Simulation summary

| Formula | Symmetry | Case | Functional | Remark | Result |
|---|---|---|---|---|---|
| Lu3CuO6 | P-1 | -3% uniaxial strain along [010] | WC | - | calculated smallest direct gap 0.756 eV |
| ZrS2 | P6_3mc | +1% biaxial strain in the (0001) plane, other dimensions held | SCAN+rVV10 | - | harmonic average of the effective mass of holes over crystal directions 0.879 m_0; energy difference ΔE with respect to the unstrained lattice 2.278 meV atom⁻¹; average of the two in-plane principal stresses (tension taken as positive) 1.658 GPa |
| ReTiS4 | R3m | - | r2SCAN+D3(BJ) | doubtful: it includes the strain energy of another functional's geometry | heat of formation -0.9 eV atom⁻¹ |
| In3Al3As4P2 | Cm | at 2 GPa | GGA-PBEsol | - | calculated smallest direct gap 1.005 eV |
| CuNbO3 | R-3 | - | EV93 | - | average electron effective mass 2.62 m_0 |
| La2Ir3CuGa4 | P-4m2 | -2% biaxial strain in the (110) plane | HSE | - | volume per atom 19 Å³ per atom |
| Ru3Ni2Al5 | P2/m | +1.5% biaxial strain in the (001) plane, other dimensions held | MACE-MPA-0 (machine-learned potential) | - | energy difference ΔE with respect to the unstrained lattice 7.461 meV atom⁻¹; average of the two in-plane principal stresses (tension taken as positive) 5.876 GPa |
| Cs5AuO2Se | P4/mmm | - | GGA-PBEsol | - | c33 52.66 GPa; c44 5.09 GPa; median photon energy hν for optical transitions 5.824 eV; ν_H 0.332; longitudinal wave speed c_L in a polycrystal 2.577 km/s; polycrystalline shear wave velocity 1.291 km/s |
| TiMnO4 | P2_1/c | -2% biaxial strain in the (001) plane | r²SCAN | - | distance from manganese to the furthest atom in its first coordination sphere 1.905 Å; out-of-plane strain ε_⊥ for the (001) orientation 1.506 % |
| Ag2SbGaTe4 | C2 | - | r²SCAN | - | volume per atom 34 Å³ per atom |
| NiAs-type PdTe | - | - | SCAN | - | density of electronic states g(E) within roughly 0.2 eV on either side of the Fermi level 0.494 states/eV per atom; average electron speed at the Fermi level 6.110 10⁵ m/s |
| AlIn2Sb3 | Imm2 | +2% uniaxial strain along [100] | r²SCAN | - | volume per atom 27 Å³ per atom |
| C26H18Se2 | P-1 | at 2 GPa | LDA | doubtful: the result may have an error that comes from the set-up or the analysis | average electron effective mass 5.11 m_0 |
| V2Ga | Cmcm | - | r²SCAN | doubtful: two programs disagree under PBEsol | imaginary part of the refractive index at 589 nm 3.372 |
| In3N2As | I-4m2 | - | LAK | - | density of electronic states g(E) within roughly 0.2 eV on either side of the Fermi level 0.128 states/eV per atom |
| NaClF6 | R-3m | - | GGA-PBEsol | - | volume per atom 14 Å³ per atom |
| Ba6HfTi3O14 | Amm2 | on the lattice of Ba6HfZr3O14 | r²SCAN | - | average electron effective mass 0.81 m_0 |
| Sn2Sb2Te3S2 | Cm | -4.5% biaxial strain in the (100) plane, other dimensions held | r²SCAN | - | energy difference ΔE with respect to the unstrained lattice 35.98 meV atom⁻¹; average of the two in-plane principal stresses (tension taken as positive) -4.781 GPa |
| Fe3Mn2PdNi6 | Pmm2 | - | HSE | doubtful: the cell isn't fully relaxed | density of electronic states g(E) within roughly 0.4 eV on either side of the Fermi level 0.293 states/eV per atom; near-E_F spin polarization -27.38 %; max. atomic spin moment m_s 4.082 Bohr magnetons |
| MnCo3Ga4 | P4/mmm | - | AM05 | - | density of electronic states g(E) within roughly 0.2 eV on either side of the Fermi level 0.442 states/eV per atom; near-E_F spin polarization -0.92 %; max. atomic spin moment m_s 2.370 Bohr magnetons |
| NiSi | Pmmn | +1.12% shear strain between [001] and [010] | PBEsol+DMFT | - | maximum PM-phase persistent d-shell moment 0.025 Bohr magnetons; maximum short-time (τ = 0) d-shell moment 0.968 Bohr magnetons; mass enhancement factor 1.112 |
| Cu2MoSe4 | Ama2 | - | LDA | doubtful: it includes the strain energy of another functional's geometry | heat of formation -0.1 eV atom⁻¹ |
| Ag3TaS3Te | R3m | - | r²SCAN | without LO-TO splitting | highest optical phonon frequency at Γ 400 cm⁻¹ |
| Pd6CuAl2 | Fmmm | - | r²SCAN | - | density of electronic states g(E) within roughly 0.2 eV on either side of the Fermi level 0.318 states/eV per atom; VRH shear modulus G 59.60 GPa; Young's modulus (Voigt–Reuss–Hill average) 160.3 GPa; ν_H 0.345; longitudinal wave speed c_L in a polycrystal 5.049 km/s; polycrystalline shear wave velocity 2.455 km/s |
| Ti2VMo2 | R-3m | at 2 GPa | GGA-PBEsol | - | density of electronic states g(E) within roughly 0.2 eV on either side of the Fermi level 1.253 states/eV per atom |
| NaAgGa2S4 | I-42m | - | r²SCAN | - | average electron effective mass 0.23 m_0 |
| Pt4MgGa5 | Cm | +1% uniaxial strain along [001] | MS-B86bl | - | calculated E_gap 0.0 eV |
| Pb3MgO | Pm-3m | - | GGA-PBEsol | doubtful | density of electronic states g(E) within roughly 0.2 eV on either side of the Fermi level 0.412 states/eV per atom |
| Y3Ir3Sn | Cmcm | - | r²SCAN | - | volume per atom 22 Å³ per atom |
| cotunnite HfO2 | - | +1.5% biaxial strain in the (001) plane | GLLB-SC | - | harmonic average of the effective mass of holes over crystal directions 1.009 m_0 |
| Mg3Cd2HgTe6 | Cm | - | GGA-PBEsol | - | volume per atom 34 Å³ per atom |
| Ag4Co | Ibam | - | MS1 | - | calculated E_gap 0.0 eV |